| Formula | Symmetry | Method | Electron effective mass m* [m₀] |
|---|---|---|---|
| Sr3Ag2Br8 | C2/m, #12 | r2SCAN+rVV10 | 0.48 |
| ScPuI6 | C2/m | r2SCAN+rVV10 | 42.00 |
| Rb2NaPBr6 | Fm-3m, #225 | r2SCAN+rVV10 | 0.42 |
| CuPtTeO6 | C2/c, #15 | r2SCAN meta-GGA | 3.80 |
| Sr3Cr2TiO9 | C2 | r2SCAN+U | 14.00 |
| Cs2RbScF6 | I4/m, #87 | r2SCAN meta-GGA | 0.48 |
| KSrFeAmO6 | F-43m, #216 | r2SCAN+U | 6.20 |
| CsSn2MoF8 | P-1, #2 | r2SCAN+U | 0.86 |
| C14H12O8SZn | P2/c, #13 | r2SCAN+rVV10 | 12.00 |
| LiPaVS4 | Imma | r2SCAN meta-GGA | 5.80 |
| BaPt(PO4)2 | C2/m | r2SCAN meta-GGA | 1.90 |
| CaWO4·2H2O | C2/c, #15 | r2SCAN+rVV10 | 3.00 |